the gas-phase protolysis Pt(CH3)(cod)Cl + HCl → Pt(cod)Cl2 + CH4, cod: 1,5-cyclooctadiene by ωB97X-D3(BJ) → interatomic distance R(Pt-Cl) of the newly created bond in the first product 2.29 Å, Mayer bond order between the newly bonded Pt and Cl atoms in the first product 0.81, q_Hirshfeld(Pt) in product 1 0.42 e, d(H–C) of the new bond in the second product 1.10 Å, MBO(H–C) for the new bond in the second product 1.00
reactant-side complex along the gas-phase abstraction path from PtCl2(CO)2 + GeH3 to PtCl(CO)2 + GeH3Cl, S = 1/2 by ωB97X-D3(BJ) → scissile Pt–Cl bond distance 2.30 Å, MBO(Pt–Cl) for the bond broken during the reaction 0.77, r(Ge–Cl) for the bond made in the reaction 3.13 Å, bond order (Mayer) of the Ge–Cl bond formed on going from reactants to products 0.11
gaseous PtCl2(tmeda)⁺, doublet, cation of: dichloro(tetramethylethylenediamine)platinum by ωB97X-D3(BJ) → Pt–Cl interatomic distance (central atom to ligand) 2.215 Å, Pt–N interatomic distance (central atom to ligand) 2.107 Å, Cl–Pt–Cl interatomic angle 96 deg, minimum bond angle θ(Cl–Pt–N) 91 deg, max. bond angle Cl-Pt-N 168 deg, N–Pt–N interatomic angle 85 deg